Q: What does r2SCAN give for a Zn atom (bonded to 4 O; to 5 O without the defect; 3.91 Å from the defect) at an O vacancy (charge 0; the missing O was bonded to 1 In, 1 Ga and 2 Zn; nearest metals Zn at 1.8 Å, Ga at 1.9 Å, In at 2.0 Å, Zn at 2.5 Å and Zn at 3.7 Å) in amorphous InGaZnO$_{4}$ cooled from the melt at 270 K/ps (remark: not checked against measurements; a learned potential made the glass; with the core hole its sign may differ)?
A: The initial-state contribution to the Zn 1s binding energy shift from the average over Zn atoms in the defect-free film is 0.30 eV and the initial-state Zn 1s core-level shift (CLS) from the same atom's binding energy in the pristine structure is 0.03 eV.

Q: What does r2SCAN+rVV10 with PBEsol's Born charges and ε∞ give for Al-substituted rutile TiO$_{2}$ (16-f.u. supercell, 2 Al_Ti, 1 oxygen vacancy) (most stable structure found, P1 symmetry, monodomain (100) film epitaxially constrained to RuO$_{2}$, axes referred to ideal rutile, evaluated at fixed strain and 0 K) (remark: this method missed its lab check; the rutile cell can't hold a distortion that may lower it; the cell is polar, so this may be a frozen ferroelectric's response; undoped rutile TiO2 comes out much too soft)?
A: The smallest principal component of the static permittivity tensor is 56.9, the principal static dielectric constant ε$_{2}$ (ε$_{1}$ ≤ ε$_{2}$ ≤ ε$_{3}$) is 78.1 and the max. principal static k-value is 89.2.

Task: estimate the RPBE//r2SCAN+rVV10 result for the etch step (*Si)2(*SiH)GeH + F2(g) → (*Si)(*SiH)GeHF + *SiF (F2 breaking the Ge-Si back bond; Ge in place of the reacting Si atom) on Si(100)-(2×1) surface with every surface dimer terminated by one H per atom (surface area of 1.18 nm² per cell) (remark: not checked against measurements).
Answer: E(product) − E(separated reactants) -5.26 eV

Q: What does r2SCAN + dilute-defect thermodynamics give for Va$_{\mathrm{Al}}$ in Ni$_{5}$Al$_{3}$ [Cmmm] (site multiplicity 2, site symmetry mmm, a < b) (remark: this method missed its lab check on diffusion in compounds)?
A: The apparent activation energy of defect formation at 300 °C in the perfectly stoichiometric compound is 1.53 eV, the effective defect formation energy E$_{f}$,eff from the local Arrhenius slope of concentration at 300 °C, off-stoichiometric with 0.2 at.% excess Al is 1.80 eV and the effective defect formation energy E$_{f}$,eff from the local Arrhenius slope of concentration at 300 °C, off-stoichiometric with 0.2 at.% excess Ni is 1.26 eV.

Task: estimate the CCSD(T)//PBE0-D3(BJ) result for the gas-phase reaction MoF5(NMe2) → MoF5 + NMe2 (remark: not checked against measurements).
Answer: bond dissociation enthalpy at 298 K 220.9 kJ mol⁻¹

Task: estimate the r2SCAN+rVV10 result for wurtzite Al$_{0.75}$Sc$_{0.25}$N doped with 8.33% La on the cation sites ((0001) film under 0% biaxial strain, one quasirandom Al$_{32}$Sc$_{12}$La$_{4}$N$_{48}$ supercell, lowest of the unconstrained polarization-reversal paths found, 48 f.u. reversed) (remark: not checked against measurements).
Answer: switching barrier E$_{b}$ 62.7 meV per formula unit

Q: What does r2SCAN-D4//ωB97X-D3(BJ) give for the reactant complex of the gas-phase abstraction Ir(acac)(cod) + OH → Ir(CH3C(O)CHC(CH2)O)(cod) + H2O (doublet; acac: acetylacetonate, cod: 1,5-cyclooctadiene) (remark: not checked against measurements)?
A: The enthalpy at 298 K with respect to the infinitely separated reactants is -169.3 kJ mol⁻¹.

Task: estimate the PBEsol result for a 5-atom Rh cluster on bare β-Mo2N(001) (lowest flat-lying form).
Answer: d$_{min}$(Rh-Rh) in the cluster 2.72 Å, shortest distance to a surface N atom 1.92 Å, net Bader charge of the cluster -2.25 e, total Hirshfeld spin moment of the cluster 0.0 Bohr magnetons and E$_{adh}$ (vs. isolated cluster at its as-adsorbed geometry, positive if bound) 21.45 eV

Task: estimate the RPBE ΔSCF on r2SCAN+rVV10 geometries result for a surface Ru atom (bonded to 6 Al and 4 Ru, and to O of the adsorbate; level with the adsorbate-free surface's top heavy atom) beside intact adsorbed Ti(OMe)4 on clean (110) surface of RuAl (coverage = 1.00/nm2) (remark: its lab check passed, but had no case like this; its calibration, in a metal, may not carry over).
Answer: Ru 3d5/2 BE (vs. E$_{F}$, one-point calibration to experiment) 278.87 eV

Task: estimate the ωB97M-V//PBE0-D3(BJ) result for the gas-phase reaction InCl2(OSiH3) → InCl2 + OSiH3 (remark: not checked against measurements).
Answer: bond dissociation enthalpy at 298 K 355.8 kJ mol⁻¹, Gibbs free energy of reaction at 298 K and 1 bar 308 kJ mol⁻¹, Gibbs free energy of reaction at 500 K and 1 bar 273 kJ mol⁻¹ and Gibbs free energy of reaction at 700 K and 1 bar 238 kJ mol⁻¹

Q: What does ωB97M-V//PBE0-D3(BJ) give for the gas-phase reaction SiH3(OiPr) → SiH2 + iPrOH (remark: not checked against measurements)?
A: The ΔrH(298 K) is 308.7 kJ mol⁻¹, the Gibbs free energy of reaction at 298 K and 1 bar is 263 kJ mol⁻¹, the Gibbs free energy of reaction at 500 K and 1 bar is 231 kJ mol⁻¹ and the Gibbs free energy of reaction at 700 K and 1 bar is 199 kJ mol⁻¹.

Q: What does CCSD(T)//ωB97X-D3(BJ) give for the gas-phase ion-pair formation e⁻ + chd → C6H7⁺ (SMILES [CH]1C=CC=CC1) + H⁻ + e⁻ (parent molecule: 1,3-cyclohexadiene) (remark: not checked against measurements)?
A: The thermodynamic threshold energy at 0 K is 9.29 eV.

Q: What does DD-PBE0 on HSE06 geometries give for a N$_{\mathrm{O}}$-N$_{\mathrm{O}}$ pair in α-quartz SiO$_{2}$ [P3$_{2}$21] (charge +1, spin 1/2, about C1 symmetry, nucleus: O with 2 Si at 1.59 to 1.64 Å, 3.59 Å from the atom with the most spin)?
A: The a$_{iso}$(¹⁷O) is -12.8 MHz, the ¹⁷O anisotropic HFCC A$_{aniso}$ (A∥ = A$_{iso}$ + 2A_aniso) is -1.85 MHz, the ¹⁷O nuclear quadrupole coupling e²Qq/h is -5.70 MHz and the Voronoi atomic spin population ρ is 0.011 electrons.

Task: estimate the a collision-limit estimate on CCSD(T)//PBE0-D3(BJ) result for the gas-phase reaction Zn(NH2)(NMe2) → Zn(NH2) + NMe2 (remark: not checked against measurements).
Answer: log10 of the upper limit to the high-pressure-limit rate constant (s⁻¹) at 200 °C -15.5, log10 of the upper limit to the high-pressure-limit rate constant (s⁻¹) at 300 °C -9.6 and log10 of the upper limit to the high-pressure-limit rate constant (s⁻¹) at 400 °C -5.4

Q: What does r2SCAN give for As on W's site at the top of the slip by 1/2[1-11] on (110) in W [Im-3m] (remark: not checked against measurements)?
A: The segregation energy at the site closest to the fault plane (negative = bound) is -1.269 eV and the Δγ per 1% of sites (dilute random solution estimate) is -58.1 mJ/m².

Task: estimate the PBE0-D3(BJ) result for the gas-phase reaction Nb(NtBu)(NEt2)3 + HF → Nb(NtBu)F(NEt2)2 + HNEt2.
Answer: magnitude of the imaginary vibrational frequency at the first-order saddle point 263 1/cm, interatomic distance between fluorine and hydrogen in the transition state, for the bond that breaks 1.106 Å, interatomic distance between niobium and nitrogen in the transition state, for the bond that breaks 2.145 Å, N-H distance of the forming bond at the TS 1.315 Å and Nb-F distance of the forming bond at the TS 2.732 Å